DFT results

HSE run on HgBeGe2As4 in I-4 finished: computed bandgap = 0.8 eV